Calculated properties

## ferroelectric t-KNbO3(001) (P4mm) between (001)-oriented gold plates with no voltage across them, 16 cation planes thick, ending in NbO2 below and KO above, fcc Au strained to fit the film, abrupt single-domain model, polarized toward the top interface, reached by spontaneous reversal from the opposite polarity, planes counted from the interface that the polarization points away from
r2SCAN+rVV10 results
remark: not checked against measurements
density of states at the Fermi level in cation plane 1: 0.024 per eV per cation
density of states at the Fermi level in cation plane 2: 0.00099 per eV per cation
density of states at the Fermi level in cation plane 3: 0.0022 per eV per cation
density of states at the Fermi level in cation plane 4: 1.7e-05 per eV per cation
density of states at the Fermi level in cation plane 5: 0.00016 per eV per cation
density of states at the Fermi level in cation plane 6: 7.3e-07 per eV per cation

## MFM capacitor at V = 0 (film: Pca21 ZrO2 (001), both electrodes: Mo (110)), 8 cation planes thick, bcc Mo strained to fit the film, abrupt single-domain model, polarization counted from cubic fluorite, with 1/2 O removed and 1/2 N added for each outermost cation at its top interface, polarized away from the top interface, planes counted from the interface that the polarization points away from
r2SCAN+rVV10 results
remark: not checked against measurements
density of states at the Fermi level in cation plane 1: 0.075 per eV per cation
density of states at the Fermi level in cation plane 2: 0.0044 per eV per cation
density of states at the Fermi level in cation plane 3: 0.00033 per eV per cation
density of states at the Fermi level in cation plane 4: 3.3e-05 per eV per cation
density of states at the Fermi level in cation plane 5: 5.7e-05 per eV per cation
density of states at the Fermi level in cation plane 6: 0.00065 per eV per cation

## short-circuited VN(111)/wz-GaN(0001)/VN(111) heterostructure with each electrode terminated by its N plane, 8 cation planes thick, rock-salt VN strained to fit the film, abrupt single-domain model, planes counted from the interface that the polarization points away from
r2SCAN+rVV10 results
remark: not checked against measurements; an electrode reconstructed
density of states at the Fermi level in cation plane 1: 0.0088 per eV per cation
density of states at the Fermi level in cation plane 2: 0.00072 per eV per cation
density of states at the Fermi level in cation plane 3: 0.00012 per eV per cation
density of states at the Fermi level in cation plane 4: 4.8e-05 per eV per cation
density of states at the Fermi level in cation plane 5: 0.00014 per eV per cation
density of states at the Fermi level in cation plane 6: 0.00060 per eV per cation

## MFM capacitor at V = 0 (film: Pca21 Hf0.5Zr0.5O2 (111), both electrodes: Ru (0001)), 6 cation planes thick, ordered alloy, hcp Ru strained to fit the film, abrupt single-domain model, polarization counted from cubic fluorite, with Ge in place of all the outermost cations at its top interface, polarized toward the top interface, planes counted from the interface that the polarization points away from
r2SCAN+rVV10 results
remark: not checked against measurements; the film became distorted at an interface
density of states at the Fermi level in cation plane 1: 0.086 per eV per cation
density of states at the Fermi level in cation plane 2: 0.0050 per eV per cation
density of states at the Fermi level in cation plane 3: 0.00023 per eV per cation
density of states at the Fermi level in cation plane 4: 0.00022 per eV per cation
density of states at the Fermi level in cation plane 5: 0.0043 per eV per cation
density of states at the Fermi level in cation plane 6: 0.044 per eV per cation

## a shorted capacitor of polar (Pca21) Hf0.5Zr0.5O2 (001) between Ta-ended TaN(111) electrodes, 8 cation planes thick, ordered alloy, rock-salt TaN strained to fit the film, abrupt single-domain model, polarization counted from cubic fluorite, with 1/2 O removed and 1/2 F added for each outermost cation at its top interface, polarized away from the top interface, planes counted from the interface that the polarization points away from
r2SCAN+rVV10 results
remark: not checked against measurements
density of states at the Fermi level in cation plane 1: 0.17 per eV per cation
density of states at the Fermi level in cation plane 2: 0.012 per eV per cation
density of states at the Fermi level in cation plane 3: 0.00054 per eV per cation
density of states at the Fermi level in cation plane 4: 6e-05 per eV per cation
density of states at the Fermi level in cation plane 5: 5.3e-05 per eV per cation
density of states at the Fermi level in cation plane 6: 0.00071 per eV per cation

## zero-bias junction of FE HfO2(001) (Pca2_1) with Ti-terminated TiN(111) on both sides, 8 cation planes thick, rock-salt TiN strained to fit the film, abrupt single-domain model, polarization counted from cubic fluorite, with 1/2 O added for each outermost cation at its top interface, polarized away from the top interface, planes counted from the interface that the polarization points away from
r2SCAN+rVV10 results
remark: not checked against measurements
density of states at the Fermi level in cation plane 1: 0.074 per eV per cation
density of states at the Fermi level in cation plane 2: 0.0048 per eV per cation
density of states at the Fermi level in cation plane 3: 0.00041 per eV per cation
density of states at the Fermi level in cation plane 4: 5.3e-05 per eV per cation
density of states at the Fermi level in cation plane 5: 0.00011 per eV per cation
density of states at the Fermi level in cation plane 6: 0.0014 per eV per cation

## short-circuited TiC(111)/wz-Zn0.67Mg0.33O(0001)/TiC(111) heterostructure with each electrode terminated by its C plane, 8 cation planes thick, ordered alloy with zigzag chains of the rarer cation, rock-salt TiC strained to fit the film, single domain, planes counted from the interface that the polarization points away from
r2SCAN+rVV10 results
remark: not checked against measurements; the electrode is strained by up to 6.1%; an electrode reconstructed; an interface reacted
density of states at the Fermi level in cation plane 1: 0.012 per eV per cation
density of states at the Fermi level in cation plane 2: 0.00027 per eV per cation
density of states at the Fermi level in cation plane 3: 1.6e-05 per eV per cation
density of states at the Fermi level in cation plane 4: 3.4e-06 per eV per cation
density of states at the Fermi level in cation plane 5: 1.5e-05 per eV per cation
density of states at the Fermi level in cation plane 6: 0.00035 per eV per cation

## short-circuited TiC(111)/wz-Ga0.67Sc0.33N(0001)/TiC(111) heterostructure with each electrode terminated by its Ti plane, 8 cation planes thick, ordered alloy with zigzag chains of the rarer cation, rock-salt TiC strained to fit the film, single domain, planes counted from the interface that the polarization points away from
r2SCAN+rVV10 results
remark: not checked against measurements; the electrode is strained by up to 6.3%; an interface reacted
density of states at the Fermi level in cation plane 1: 0.13 per eV per cation
density of states at the Fermi level in cation plane 2: 0.038 per eV per cation
density of states at the Fermi level in cation plane 3: 0.0040 per eV per cation
density of states at the Fermi level in cation plane 4: 0.0013 per eV per cation
density of states at the Fermi level in cation plane 5: 0.00092 per eV per cation
density of states at the Fermi level in cation plane 6: 0.0056 per eV per cation